Calculated properties

thermal ALD of HfSi on Si-terminated HfSi(210) (axes b < c < a) from HfCp2Cl2, then SiH2I2, doses: 10 Pa for 2 s then 100 Pa for 10 s, with 5 s purges by a mean-field microkinetic model on RPBE//rev-vdW-DF2 (worse than guessing on published processes) (remark: this model missed its lab check; the model has no sink for the precursor's carbon, so any that stays limits growth; no growth of HfSi, with solid C favoured; that may be false, as this functional puts deposition too far uphill) → net Hf growth per cycle (300 °C) 0.00 atoms/nm², net Si growth per cycle (300 °C) 0.00 atoms/nm², net Hf growth per cycle (400 °C) 0.0069 atoms/nm², net Si growth per cycle (400 °C) 0.014 atoms/nm²
thermal ALD of HfN on Hf/N-terminated HfN(100) from Hf(N(CH3)2)3Cp, then NH3, then H2, doses: 10 Pa for 2 s then 100 Pa for 10 s then 100 Pa for 10 s, with 5 s purges by a mean-field microkinetic model on rev-vdW-DF2 (worse than guessing on published processes) (remark: this model missed its lab check; the model lacks some of a nitride's states, so a lack of growth may be false; growth from the precursor alone may be false; the model has no sink for the precursor's carbon, so any that stays limits growth; saturation is unsure, as dense layers rebuild the surface; no growth of HfN, with solid C favoured; that may be false, as this functional puts deposition too far uphill) → net Hf growth per cycle (200 °C) 0.0079 atoms/nm², net N growth per cycle (200 °C) 0.011 atoms/nm²